Computed values

r2SCAN meta-GGA gives the (01-12) La2Ni16Ga surface in R3m an E_surf of 1.90 J/m².
r2SCAN+rVV10 gives BaZnO2(10-12) on a LiAlSi(110) substrate, coincidence cell 2 a work of separation of 2.07 J/m², a shortest nearest-neighbour distance across the interface of 1.73 Å and a dipole-induced potential shift at the interface of -1.09 eV.
DD-r2SCANH with spin-orbit coupling gives BaZrN2 in P4/nmm a DD-r2SCANH minimum direct gap minus fundamental gap of 0.00 eV.
r2SCAN+rVV10 with HSE06 band edges gives GaAs(111)A/RbSmO2(10-14), coincidence cell 2 (remark: 4f levels left out) a VBO (GaAs relative to RbSmO2) of 2.87 eV and a CBO (GaAs relative to RbSmO2) of -0.705 eV.
r2SCAN+rVV10 with HSE06 band edges gives the Au(111)/Si3Ge(210) [diamond structure (310)] contact, coincidence cell 2 (remark: this method failed a lab check: a barrier's change between two metals on one substrate) an electron Schottky barrier of 0.604 eV and a hole Schottky barrier of 0.221 eV.
r2SCAN+rVV10 gives Ca2Si(001) on a KF(100) substrate a work of separation of 0.415 J/m², a shortest nearest-neighbour distance across the interface of 2.32 Å and a dipole-induced potential shift at the interface of 2.76 eV.
HSE06 + spin-orbit coupling gives the interface of In0.0625Al0.625Ga0.3125N with GaN on GaN(0001) (remark: this method failed a lab check: barrier for holes) a VBO (In0.0625Al0.625Ga0.3125N relative to GaN) of -0.430 eV.
r2SCAN+rVV10 gives Ti2O(0001) on a Ru(0001) substrate, coincidence cell 4 a work of separation of 5.64 J/m², a shortest nearest-neighbour distance across the interface of 2.35 Å and a Φ(Ti2O) − Φ(Ru) of -0.595 eV.
r2SCAN+rVV10 predicts that Cu(111) on a ZnGeP2(110) substrate has a shortest nearest-neighbour distance across the interface of 2.25 Å and a dipole-induced potential shift at the interface of 0.101 eV.
r2SCAN+rVV10 predicts that RhSi(111) on a Pa(110) substrate has a work of separation of 4.07 J/m² and a shortest nearest-neighbour distance across the interface of 2.58 Å.
r2SCAN+rVV10 predicts that Ti5Al2C3(0001) on a Ti2AlC(0001) substrate has a work of separation of 4.71 J/m², a shortest nearest-neighbour distance across the interface of 2.86 Å and a Φ(Ti5Al2C3) − Φ(Ti2AlC) of -0.455 eV.
r2SCAN+rVV10 gives PtCoO2(0001) on a Bi2Se3(0001) substrate a shortest nearest-neighbour distance across the interface of 2.37 Å and a dipole-induced potential shift at the interface of 0.674 eV.